| crystal | case | method | remark | result |
|---|---|---|---|---|
| rocksalt GaN co-doped with 4.17% Zn on the cation sublattice and 4.17% O on the anion sublattice | fully relaxed Ga46Zn2N46O2 supercell, one special quasi-random structure | LDA | the same calculation in r2SCAN+rVV10 missed its lab check | relative energy with respect to the wurtzite phase 839.1 meV per formula unit |
| α-cristobalite SiO2(101) with 4.9 NH2 per nm² | band of the antisymmetric C-H stretch of CH3 bonded to N (the higher in wavenumber of 2 such; 2 modes per cell) at the reacting site after the step N-H* + Hf(NEtMe)4 → N-Hf(NEtMe)3* + HNEtMe, 1.6 nm² cell | rev-vdW-DF2 | such values missed their lab check in r2SCAN+rVV10; one of several forms of this termination; the product may have lower forms | intensity-weighted average harmonic wavenumber 2986 1/cm |
| O-vacancy defect in an a-In-Zn-O film composition of In:Zn = 1:5 (atomic) | sample #1, 150 atoms | HSE06 + transition-state theory with r2SCAN prefactors | a learned potential made the glass; not checked against measurements; corrected for the glass's own relaxation | activation energy for defect diffusion (charge +2, 100–400 °C) 1.16 eV; log₁₀(D₀ / cm² s⁻¹) for charge state +2, 100–400 °C -0.6 |
| coherent epitaxial Ag film on Rh(100) | - | r2SCAN+rVV10 | this method missed its lab check on wetting | ΔE per atom for adding monolayer 1 from unstrained bulk metal (< 0 for wetting) -0.42 eV; energy cost per atom of growing monolayer 2 from strain-free bulk metal 0.03 eV; energy cost per atom of growing monolayer 3 from strain-free bulk metal 0.07 eV; excess surface energy of the monolayer-covered substrate over the bare substrate, bulk-metal reference -0.95 J m⁻²; monolayer binding energy per adatom, relative to atoms in vacuum, for the first ML (> 0 if bound) 3.60 eV; overlayer-to-subsurface energy difference per atom, E_sub − E_surf, for the first ML capped by one substrate layer 1.03 eV |
| an interstitial O2 molecule in amorphous InGaZnO4 of low density (5.24 g/cm³) | at a site beside a void where it rests at charge 0 as a triplet O2 molecule, with O bonded to no metal, and O bonded to no metal | DD-PBE0 | a learned potential made the glass; not checked against measurements, and a related check on crystals missed; one site in one model | effective U parameter (correlation energy) -0.12 eV |
| the gas-phase reaction BMe3(thf) → BMe3 + THF | thf: tetrahydrofuran | CCSD(T)//PBE0-D3(BJ) | - | BDE at 298 K 37.6 kJ mol⁻¹ |
| interstitial hydrogen at the (011) twin boundary in NiSi (MnP structure type) | Γ = 1/0.66 atoms/nm² | RPBE | not checked against measurements | segregation energy at the most stable site, relative to an interstitial site in bulk NiSi (negative = favourable) -0.11 eV |
| 1T-HfS2 | La at the Hf position, each chemical potential set to the energy per atom of the pure element | rev-vdW-DF2 with HSE06 band edges | not checked against measurements | E_form (E_F at midgap) 0.37 eV; energetically most favorable charge state, Fermi level halfway between VBM and CBM -1 e |